compound	symmetry	system	method	volume [Å³ per atom]
Nb₄Co₃Ni₃Cu₂	Pm	under biaxial strain of -0.8% in the (001) plane	PET-MAD-S 1.6 (machine-learned potential)	12.7